1. Y$_2$TeSe in No. 99, neutral Y vacancy (next to 4 Se and 2 Te), simulation box of 32 atoms: r2SCAN+SOC mean density of states in a window of roughly ±0.4 eV centred on E$_F$ 0.475 states/eV per atom